* YZnPO (R-3m), (11-20) surface, 7.7 Å film: MACE-MPA-0 (machine-learned potential) specific surface energy 0.92 J m-2
* RhNiAs (P4/nmm), (100) slab, 8.9 Å film: PBE (remark: doubtful: it includes the strain energy of another functional's geometry) specific surface energy 1.42 J m-2
* TiCoSi (P-62m), (10-10) slab, 20.9 Å film: PBE specific surface energy 2.80 J m-2
* scheelite-type CaSeO4, (001) slab, 8.7 Å film: PBEsol specific surface energy 0.41 J m-2
* wurtzite CdS (P63mc), (10-10) slab, 14.3 Å film: r²SCAN+D4 specific surface energy 0.52 J m-2
* VMo2GeSi5 (Cm), (010) slab, 9.0 Å film: SevenNet-0 (machine-learned potential) specific surface energy 1.06 J m-2
* NaMnP (P4/nmm), (100) slab, 5.6 Å film: PET-OMat-S (machine-learned potential) specific surface energy 0.93 J m-2
* Cu5Zn (P-3m1), (10-10) slab, 8.8 Å film: BLYP (remark: doubtful: it includes the strain energy of another functional's geometry) specific surface energy 1.07 J m-2
* tetragonal CrB, (110) slab, 5.1 Å film: PBEsol specific surface energy 3.36 J m-2
* Pt, (001) slab, 7.8 Å film: PBEsol specific surface energy 2.20 J m-2; vs measured: Pt (Fm-3m): mean surface energy 2.28 J/m² (at the melting point)
* Zn5Se4Te (I-4m2), (100) surface, 6.2 Å film: MACE-MPA-0 (machine-learned potential) specific surface energy 0.30 J m-2
* CdHgSeTe (R3m), (11-20) slab, 4.5 Å film: PBE+D3 (remark: doubtful: it includes the strain energy of another functional's geometry) specific surface energy 0.28 J m-2
* WMo (Cmmm), (100) slab, 7.9 Å film: PET-MAD-S 1.6 (machine-learned potential) specific surface energy 3.90 J m-2
* Sr3As4 (Fdd2), (010) slab, 8.9 Å film: SCAN (remark: doubtful: it includes the strain energy of another functional's geometry) specific surface energy 0.56 J m-2
* delta-WN, (11-20) slab, 4.3 Å film: PBE (remark: doubtful: it includes the strain energy of another functional's geometry) specific surface energy 2.01 J m-2
* TiSi (Cmmm), (010) surface, 10.5 Å film: r2SCAN specific surface energy 1.23 J m-2
* PdNi3 (Pmmm), (110) slab, 6.2 Å film: PBEsol specific surface energy 2.01 J m-2
* MgCdSSe (R3m), (11-20) surface, 6.2 Å film: PBEsol specific surface energy 0.49 J m-2
* LaRu2Si2 (I4/mmm), (100) slab, 4.2 Å film: PBE (remark: doubtful: it includes the strain energy of another functional's geometry) specific surface energy 1.99 J m-2
* MnP-type PtGe (Pnma), (010) surface, 5.5 Å film: revPBE (remark: doubtful: it includes the strain energy of another functional's geometry) specific surface energy 1.07 J m-2
* Ni3Sn2 (Pnma), (001) surface, 16.4 Å film: PW91 (remark: doubtful: it includes the strain energy of another functional's geometry) specific surface energy 1.31 J m-2
* ScZnInO4 (R3m), (11-20) slab, 3.4 Å film: PBE (remark: doubtful: it includes the strain energy of another functional's geometry) specific surface energy 0.97 J m-2
* alpha-quartz GeO2 (P3221), (0001) surface, 5.8 Å film: PET-MAD-S 1.6 (machine-learned potential) specific surface energy 1.86 J m-2
* rock-salt PbSe (Fm-3m), (001) slab, 15.3 Å film: WC (remark: doubtful: it includes the strain energy of another functional's geometry) specific surface energy 0.26 J m-2
* Pd (Fm-3m), (110) surface, 11.0 Å film: r2SCAN (remark: doubtful: it includes the strain energy of another functional's geometry) specific surface energy 1.84 J m-2; vs measured: Pd (fcc, Fm-3m): mean surface energy 2.1 J/m²
* TiTaCAl (R3m), (11-20) slab, 4.6 Å film: PBE specific surface energy 2.47 J m-2
* CuO (P42/mmc), (101) slab, 7.6 Å film: BLYP (remark: doubtful: it includes the strain energy of another functional's geometry) specific surface energy 0.35 J m-2
* MgYAg (P-62m), (10-10) slab, 19.6 Å film: PBEsol specific surface energy 1.27 J m-2
* rhombohedral Al4C3, (10-11) slab, 5.8 Å film: PBE specific surface energy 1.45 J m-2
* MgGeAs2 (I-42d), (110) slab, 10.6 Å film: LDA specific surface energy 0.76 J m-2
* rhombohedral GeTe, (11-20) slab, 8.3 Å film: PBEsol specific surface energy 0.32 J m-2
* Pd2BC2 (I4/mmm), (110) slab, 4.1 Å film: PET-OMat-S (machine-learned potential) specific surface energy 0.86 J m-2